Simulation summary

ωB97M-V/SMD//B3LYP-D4 predicts that the aqueous cleavage of the Si-O bond of Si-OH at a corner of the cage Si4O6, whose other corners bear H (a cluster model of SiO2) by water (helped by H3PO4) (3 further explicit waters, etchant at 1 mol/L, associative path) (remark: this method missed its lab check; a structure keeps a stray imaginary mode) has an electronic energy of the transition state involving 2 hydrogen transfers (TS2) referenced to the infinitely separated reactants of -1.5 kJ/mol and an electronic energy of the second intermediate (adduct) relative to the isolated reactants of -8.7 kJ/mol.